First-principles data

crystal & space group & functional & remark & bulk over shear modulus & longitudinal sound speed [km/s] & transverse sound speed [km/s] & mean sound speed [km/s] & Debye temperature [K] & minimum lattice thermal conductivity [W/(m K)] \\
\hline
C10H11Cl2NO2 & Pc & r2SCAN+rVV10 & - & 2.40 & 3.42 & 1.77 & 1.98 & 274 & 0.84 \\
CdBeTe$_{2}$ & Pmc2$_{1}$, No. 26 & r2SCAN+rVV10 & - & 2.20 & 3.79 & 2.02 & 2.25 & 221 & 0.47 \\
RhPd$_{3}$Pt$_{2}$ & P4/mmm, No. 123 & r²SCAN & metallic, and in good metals electrons carry most of the heat & 2.93 & 4.53 & 2.19 & 2.47 & 298 & 0.82 \\
CaNiZnGe$_{2}$ & I-4m2, No. 119 & r²SCAN & metallic, and in good metals electrons carry most of the heat & 2.03 & 4.93 & 2.69 & 3.00 & 345 & 0.86 \\
V2Co3Ni3 & Pmmm & r²SCAN & metallic, and in good metals electrons carry most of the heat & 1.66 & 6.46 & 3.74 & 4.15 & 556 & 1.6 \\
C$_{5}$H$_{3}$N$_{2}$S$_{2}$ & P2$_{1}$, No. 4 & r2SCAN+rVV10 & - & 2.26 & 3.55 & 1.87 & 2.09 & 275 & 0.79 \\
NiAs-type iron mononitride & - & r²SCAN & metallic, and in good metals electrons carry most of the heat & 0.77 & 5.84 & 4.03 & 4.38 & 635 & 1.8 \\
copper molybdate (CuMoO$_{4}$) & P-1, No. 2 & r²SCAN & - & 1.93 & 4.92 & 2.72 & 3.03 & 394 & 1.1 \\
Ta2Pd9Al & P4/mmm & r²SCAN & metallic, and in good metals electrons carry most of the heat & 2.50 & 5.07 & 2.59 & 2.90 & 350 & 0.94 \\
PN$_{4}$H$_{8}$Cl & Pbcn, No. 60 & r2SCAN+rVV10 & - & 2.29 & 4.18 & 2.20 & 2.46 & 342 & 1.0 \\
Zn$_{7}$Ga$_{2}$ & P-31m, No. 162 & r²SCAN & metallic, and in good metals electrons carry most of the heat & 6.79 & 3.60 & 1.26 & 1.44 & 173 & 0.56 \\
C$_{16}$H$_{18}$O$_{6}$ & P-1, No. 2 & r2SCAN+rVV10 & - & 2.64 & 3.71 & 1.86 & 2.09 & 304 & 0.99 \\